Calculated properties

* a-In–Ga–Zn–O with cation ratio In:Ga:Zn = 2:1:3, O atom (bonded to 1 Ga and 2 Zn; 2.86 Å from the defect) at an O vacancy (charge +2; the missing O was bonded to 1 Ga and 3 Zn; nearest metals Zn at 2.3 Å, Zn at 2.4 Å, Zn at 2.6 Å, Ga at 3.0 Å and Zn at 3.4 Å): HSE06 on r2SCAN geometries (remark: such values missed their lab check; a learned potential made the glass) electric quadrupole coupling constant C_Q of the O-17 nucleus 3.73 MHz
* reaction CH4* → CH3* + H* on Al-terminated γ-TiAl(110) precovered with 10.2 CH3 per nm², supercell area of 1.37 nm²: harmonic transition-state theory on r2SCAN+rVV10//rev-vdW-DF2 (remark: the same calculation in rev-vdW-DF2 missed its lab check on clean surfaces' barriers; the layer has a lower arrangement that the search missed; the surface itself rearranges; counts from the reactant's rearranged layer; may include a further rebuilding of the surface; the slab's lower magnetic state isn't used) log10 γ (reaction probability per gas-phase collision with the surface, no blocking by the layer, 300 °C) -20.5
* C6H6 adsorbate on a tetragonal WSi2(112) slab with Si termination and a pre-existing Si adlayer of 14.5 atoms/nm², supercell area of 1.24 nm²: rev-vdW-DF2 (remark: the layer rearranges into a lower form than its reference; an adsorbed state may be short-lived; the search may have missed a lower arrangement of the layer) shortest C–Si bond length between adsorbate and surface 1.97 angstrom, length of the longest C-C bond within the adsorbed species 1.50 angstrom
* CuI (copper monoiodide) (F-43m), tensile loading in the [110] direction, uniaxial stress state: DFT-r2SCAN ΔV/V_0 at 1% tensile strain 0.4 %, ΔV/V_0 at 2.5% tensile strain 0.8 %, ΔV/V_0 at 5% tensile strain 1.5 %, ΔV/V_0 at 7.5% tensile strain 2.2 %, ΔV/V_0 at 10% tensile strain 2.8 %, ΔV/V_0 at 12.5% tensile strain 3.2 %
* HCOOH adsorbed on a (211) rhodium surface already carrying 1.7 ethylcyclopentadienyl ligands per square nanometer, supercell area of 1.78 nm²: rev-vdW-DF2 net adsorbate charge (Bader partitioning of the electron density) -0.06 e, ΔWF on adsorption -0.17 eV, maximum harmonic vibrational wavenumber of the adsorbate 2992 1/cm
* reaction Ru(C2H5)Cp(CO)2* → RuCp(CO)2* + C2H5* on Ru(10-15) precovered with 8.9 O per nm², supercell area of 1.69 nm²: r2SCAN+rVV10//rev-vdW-DF2 (remark: the same calculation in rev-vdW-DF2 missed its lab check on clean surfaces' barriers; the layer rearranges into a higher form than its reference, and a lower one may exist; the layer has a lower arrangement that the search missed; the program warned about an electronic state; the search may have missed a lower arrangement of the layer) activation energy (E_a) relative to the adsorbed reactant state 0.94 eV
* Re (rhenium) (P63/mmc), La diffusion via vacancies, Re-site substitutional–vacancy pair, vacancy also on the Re site: DFT-r2SCAN lanthanum Bader net charge in the minimum-energy state 0.84 e, μ(La) in the lowest-energy state 0 μB, ground-state relaxation volume 5.0 Å3, closest La-Re contact in the lowest-energy structure 2.62 angstrom
* h-BN (P63/mmc), Be on B's site next to a vacancy of N, at the measured lattice, charge 0, atom: B with 2 N at 1.43 to 1.45 Å, 1.4 Å from the defect: r2SCAN ΔSCF (remark: such values missed their lab check, which had only other elements) B 1s core-level shift relative to the perfect crystal 0.33 eV, initial-state B 1s binding-energy shift with respect to the pristine crystal 1.21 eV, final-state term of the B 1s CLS (referenced to the defect-free bulk) -0.88 eV
* solid Ga2(C4H7O3)2(Me)4 (C4H7O3 has SMILES COC(=O)C(C)[O-]), molecular crystal, space group P21, 2 formula units per primitive cell: PBE0-D4//rev-vdW-DF2 (remark: the same calculation in rev-vdW-DF2 missed its lab check on differences between like compounds; melting and decomposition are ignored; this method overstates metal-organics' vapor pressures, on average over tenfold) common logarithm of the equilibrium vapor pressure in Pa at 25 °C -0.1, common logarithm of the equilibrium vapor pressure in Pa at 50 °C 1.3, common logarithm of the equilibrium vapor pressure in Pa at 100 °C 3.6, common logarithm of the equilibrium vapor pressure in Pa at 150 °C 5.3, equilibrium sublimation temperature at p = 1 Torr 339 K
* hydroxylated wz-ZnO(0001) (5.6 μ-OH nm⁻²), C atom (in C2H6Al; bonded to 3 H and Al; C-Al 1.96 Å) of reacted AlMe3 (split into C2H6Al (on O) and CH3 (on Zn)), surface concentration Γ = 0.92 nm⁻²: PBEsol ΔSCF on r2SCAN+rVV10 geometries (remark: not checked against measurements; the slab has an unscreened polarization field; other products may be lower) C 1s BE shift from the vapor-phase AlMe3 value for C with bonds to 3 H and Al -2.96 eV
* hafnon (hafnium(IV) silicate), Fe incorporated on the Hf sublattice, overall spin moment 6 μB when the defect charge is 0, 5 μB when it is -1: DD-r2SCAN (remark: the spin is unsure) (0/-) charge transition level above the VBM 1.39 eV, (0/-) charge transition level below the CBM 7.20 eV
* H loss from BH2N(C(CH3)(NCH3))(CH3)* to give BHN(C(CH3)(NCH3))(CH3)* + H* on the Co(0001) facet: r2SCAN+rVV10//rev-vdW-DF2 (remark: the same calculation in rev-vdW-DF2 missed its lab check; a lower, chelated state may have been missed) activation energy (E_a) relative to the adsorbed reactant state 0.49 eV
* a-In–Ga–Zn–O with cation ratio In:Ga:Zn = 1:3:6, O atom (bonded to 1 Ga and 3 Zn; 3.25 Å from the defect) at an O vacancy holding one H (charge +1; as H on metal; the missing O was bonded to 4 Zn; nearest metals Zn at 1.8 Å, Zn at 2.1 Å, Zn at 2.7 Å, Zn at 2.8 Å and Ga at 3.5 Å): LAK on r2SCAN geometries (remark: such values missed their lab check; a learned potential made the glass) electric quadrupole coupling constant C_Q of the O-17 nucleus 1.44 MHz
* cyclo[CH2CH2CH2CH2CH2]* → cyclo[CH2CH2CH2CH2CH]* + H* on the Al-terminated D0_23-ZrAl3(110) surface: r2SCAN+rVV10//rev-vdW-DF2 (remark: the same calculation in rev-vdW-DF2 missed its lab check) activation energy (E_a) relative to the adsorbed reactant state 1.29 eV, E_TS relative to the gas-phase reactant 0.91 eV
* a-InGaZnO4 with OH coverage of 6.9 nm⁻², C atom (in C6H16HfN2; bonded to 3 H and C; 2.7 Å above the adsorbate-free surface's top heavy atom) of the adsorbed product of the step O-H* + O-Hf(NEtMe)3* → (O)2Hf(NEtMe)2* + HNEtMe (earlier: Hf(NEtMe)4 binds at O-H and loses NEtMe as HNEtMe), surface concentration Γ = 0.86 nm⁻²: PBEsol ΔSCF on r2SCAN+rVV10 geometries (remark: not checked against measurements; one small patch, and a learned potential made the glass; the surface is metastable, as it has a lower form; the product may have lower forms) C 1s binding energy shift relative to C bonded to 3 H and one C in gas-phase Hf(NEtMe)4 0.15 eV
* iridium (100) surface, bare before adsorption, with 6.8 × 10¹⁴ O atoms/cm² adsorbed, removal of one surface atom as IrO2(g), 1.18 nm² supercell: RPBE//r2SCAN+rVV10 (remark: not checked against measurements; an upper bound) energy of removal at the most favourable site found, using surface ligands where any are needed 4.57 eV